With r²SCAN+rVV10, we obtain for initially bare RuAl(110), after adsorbing 23.9 F per nm² (1.00 nm² cell) (remark: a rebuilt layer, which a real surface needn't reach; r2SCAN+rVV10's magnetism here may be an artefact) a mean Bader charge per added fluorine atom bonded to 2 Al of -0.89 e and an average F–Al distance for added F with 2 bonded Al neighbours of 1.800 Å.
Calculations on H/Ir(111) with 3.9 H atoms nm⁻² adsorbed on the originally clean surface (0.76 nm² supercell) with r²SCAN+rVV10 yield a mean Bader charge per added hydrogen atom bonded to 1 Ir of -0.06 e and an average H–Ir distance for added H with 1 bonded Ir neighbours of 1.585 Å.
With r²SCAN+rVV10, we obtain for O/Ru(0001) with 23.8 O atoms nm⁻² adsorbed on the originally clean surface (0.76 nm² supercell) (remark: a rebuilt layer, which a real surface needn't reach; r2SCAN+rVV10's magnetism here may be an artefact) a mean QTAIM charge of added oxygen bonded to 3 neighbouring Ru, with at least one such neighbour more than 0.6 Å above it of -0.90 e and an avg. O-Ru bond length (added O bonded to 3 Ru, ≥1 of them over 0.6 Å above it) of 1.956 Å.
Calculations on hydroxylated monoclinic-phase HfO2(-111) with 2.3 terminal OH/nm² and 2.3 bridging OH/nm², after adsorbing 0.8 HF/nm² (1.31 nm² supercell) with r²SCAN+rVV10 yield a mean Bader charge per added fluorine atom bonded to 1 Hf of -0.75 e and an average F–Hf distance for added F with 1 bonded Hf neighbours of 1.955 Å.
With r²SCAN+rVV10, we obtain for F/Al(110) with 1.1 F atoms nm⁻² adsorbed on the originally clean surface (0.90 nm² supercell) a mean Bader charge per added fluorine atom bonded to 1 Al of -0.92 e and an average F–Al distance for added F with 1 bonded Al neighbours of 1.669 Å.
With r²SCAN+rVV10, we obtain for the fluorinated (110) face of rutile-phase SnO2 carrying 4.7 terminal and 4.7 bridging fluorine atoms per square nanometer, after exchange of 2.3 oxygen atoms per square nanometer for 2 F apiece (1.29 nm² supercell) (remark: a rebuilt layer, which a real surface needn't reach; sensitive to the slab's thickness) a mean Bader charge per added fluorine atom bonded to 1 Sn of -0.68 e and an average F–Sn distance for added F with 1 bonded Sn neighbours of 1.886 Å.
Calculations on initially bare anatase TiO2(101), after replacing 2.6 O per nm² by 2 Br each (1.16 nm² cell) with r²SCAN+rVV10 yield a mean Bader charge per added bromine atom bonded to 1 Ti of -0.46 e and an average Br–Ti distance for added Br with 1 bonded Ti neighbours of 2.373 Å.
Calculations on 4H-SiC(0001), with one H on each top Si atom, after adsorbing 2.0 HF per nm² (0.98 nm² cell) with r²SCAN+rVV10 (remark: a rebuilt layer, which a real surface needn't reach; on the hexagonally stacked one of this polytype's two terraces) yield a mean Bader charge per added fluorine atom bonded to 1 Si of -0.88 e and an average F–Si distance for added F with 1 bonded Si neighbours of 1.608 Å.
With r²SCAN+rVV10, we obtain for AlN(10-10), with one OH on each top Al and one H on each top N, after adsorbing 2.2 HCl per nm² (0.93 nm² cell) (remark: a rebuilt layer, which a real surface needn't reach; the starting surface has a lower form) a mean Bader charge per added chlorine atom bonded to 1 Al of -0.85 e and an average Cl–Al distance for added Cl with 1 bonded Al neighbours of 2.146 Å.
With r²SCAN+rVV10, we obtain for GaN(0001), with OH on three in four of the top Ga atoms and H2O on the rest, after adsorbing 1.0 HF per nm² (1.05 nm² cell) (remark: the polar slab has an unscreened field; the starting surface has a lower form) a mean Bader charge per added fluorine atom bonded to 1 Ga of -0.77 e and an average F–Ga distance for added F with 1 bonded Ga neighbours of 1.797 Å.
With r²SCAN+rVV10, we obtain for HBr/InP(110) (4.1 molecules nm⁻² adsorbed on the clean surface) (1.47 nm² supercell) a mean Bader charge per added hydrogen atom bonded to 1 P of -0.43 e and an average H–P distance for added H with 1 bonded P neighbours of 1.414 Å.
With r²SCAN+rVV10, we obtain for fluorinated α-Al2O3(0001) with 15.3 μ-F per nm², after adsorbing 4.4 HF/nm² (1.37 nm² supercell) (remark: a rebuilt layer, which a real surface needn't reach) a mean Bader charge per added fluorine atom bonded to 1 H of -0.75 e and an average F–H distance for added F with 1 bonded H neighbours of 0.978 Å.
With r²SCAN+rVV10, we obtain for a restructured amorphous InGaZnO4 surface bearing OH groups following uptake of 0.9 HCl per nm² (1.16 nm² supercell) (remark: a rebuilt layer, which a real surface needn't reach; one patch of a glass that a learned potential made) a mean Bader charge per added hydrogen atom bonded to 1 O of 0.65 e and an average H–O distance for added H with 1 bonded O neighbours of 0.995 Å.
With r²SCAN+rVV10, we obtain for germanium (100) surface, initially bare with p(2×2) buckled dimers, after adsorption of 3.1 × 10¹⁴ HCl molecules/cm² (1.28 nm² supercell) a mean Bader charge per added chlorine atom bonded to 1 Ge of -0.55 e and an average Cl–Ge distance for added Cl with 1 bonded Ge neighbours of 2.177 Å.
Calculations on initially bare α-quartz SiO2(0001), closed by siloxane bridges, after adsorbing 4.9 HBr per nm² (1.44 nm² cell) with r²SCAN+rVV10 (remark: a rebuilt layer, which a real surface needn't reach) yield a mean Bader charge per added bromine atom bonded to 1 Si of -0.72 e and an average Br–Si distance for added Br with 1 bonded Si neighbours of 2.233 Å.
Calculations on β-Si3N4(0001) with 6.0 NH2 and 6.0 NH per nm², after adsorbing 4.0 HF per nm² (1.50 nm² supercell) with r²SCAN+rVV10 yield a mean Bader charge (added F held by hydrogen bonds alone) of -0.81 e.